{"formula": "Sr3Ca4Sn4", "sg": "Immm", "xc": "r2SCAN meta-GGA", "bandgap (r2SCAN, SOC not included) [eV]": 0.20}
{"formula": "Ba2LiB5O10", "sg": "P2_1/m", "xc": "r2SCAN meta-GGA", "bandgap (r2SCAN, SOC not included) [eV]": 5.52}
{"formula": "selenium monosulfide", "sg": "C2", "xc": "r2SCAN meta-GGA", "bandgap (r2SCAN, SOC not included) [eV]": 1.74}
{"formula": "C8H6Cd2I4N4", "sg": "P2_1/c", "xc": "r2SCAN meta-GGA", "bandgap (r2SCAN, SOC not included) [eV]": 1.65}
{"formula": "HgCs2Te", "sg": "Fm-3m", "xc": "r2SCAN meta-GGA", "bandgap (r2SCAN, SOC not included) [eV]": 2.11}
{"formula": "SrNa4Cl6", "sg": "Cmcm", "xc": "r2SCAN meta-GGA", "bandgap (r2SCAN, SOC not included) [eV]": 5.90}
{"formula": "KCN7", "sg": "P21/c", "xc": "r2SCAN meta-GGA", "bandgap (r2SCAN, SOC not included) [eV]": 3.65}
{"formula": "PtSe2Br6", "sg": "P-1", "xc": "r2SCAN meta-GGA", "bandgap (r2SCAN, SOC not included) [eV]": 1.64}
{"formula": "MgBi2Se4", "sg": "Fd-3m", "xc": "r2SCAN meta-GGA", "bandgap (r2SCAN, SOC not included) [eV]": 1.59}
{"formula": "NH4Li(NH3)4PNH2S3·NH3", "sg": "P-1", "xc": "r2SCAN meta-GGA", "bandgap (r2SCAN, SOC not included) [eV]": 3.73}
{"formula": "C9H7AgBF4N7", "sg": "P2_1/m", "xc": "r2SCAN meta-GGA", "bandgap (r2SCAN, SOC not included) [eV]": 1.96}
{"formula": "Cs6H2Br3F", "sg": "C2/m", "xc": "r2SCAN meta-GGA", "bandgap (r2SCAN, SOC not included) [eV]": 3.59}
{"formula": "KB3H8", "sg": "P21/m", "xc": "r2SCAN meta-GGA", "bandgap (r2SCAN, SOC not included) [eV]": 6.55}
{"formula": "LuBaLiSe3", "sg": "Cmcm", "xc": "r2SCAN meta-GGA", "bandgap (r2SCAN, SOC not included) [eV]": 1.83}
{"formula": "Rb2Te2", "sg": "P-62m", "xc": "r2SCAN meta-GGA", "bandgap (r2SCAN, SOC not included) [eV]": 0.72}
{"formula": "AgLiSiF6", "sg": "P-31c", "xc": "r2SCAN meta-GGA", "bandgap (r2SCAN, SOC not included) [eV]": 3.78}
{"formula": "Ag2HgO4", "sg": "I41/a", "xc": "r2SCAN meta-GGA", "bandgap (r2SCAN, SOC not included) [eV]": 0.91}
{"formula": "Ag2Cd(CO3)2", "sg": "R-3", "xc": "r2SCAN meta-GGA", "bandgap (r2SCAN, SOC not included) [eV]": 1.76}
{"formula": "lanthanum tantalate", "sg": "I4_1/a", "xc": "r2SCAN meta-GGA", "bandgap (r2SCAN, SOC not included) [eV]": 5.21}
{"formula": "(NH4)2C8O4F4", "sg": "C2/m", "xc": "r2SCAN meta-GGA", "bandgap (r2SCAN, SOC not included) [eV]": 3.36}
{"formula": "Mo3ScK3O12", "sg": "Pca2_1", "xc": "r2SCAN meta-GGA", "bandgap (r2SCAN, SOC not included) [eV]": 4.44}
{"formula": "Zn2CdCs2S4", "sg": "C2/m", "xc": "r2SCAN meta-GGA", "bandgap (r2SCAN, SOC not included) [eV]": 2.69}
{"formula": "Zr2CaTeO8", "sg": "Cmmm", "xc": "r2SCAN meta-GGA", "bandgap (r2SCAN, SOC not included) [eV]": 2.84}
{"formula": "Sn2MgK2S6", "sg": "C2/m", "xc": "r2SCAN meta-GGA", "bandgap (r2SCAN, SOC not included) [eV]": 2.18}